Computed values

Formula	System	Theory	Remark	V character at the bottom of the conduction band [%]	Exchange splitting of the conduction band minimum (minority minus majority spin) [eV]
V-doped SiGe (F-43m, 3.7×10²⁰ cm⁻³, 1.56% of Ge sites substituted)	chemically ordered alloy, periodic neutral impurities, r2SCAN lattice of the undoped host, spin-orbit coupling neglected	r2SCAN	not checked against measurements	6.9	-0.035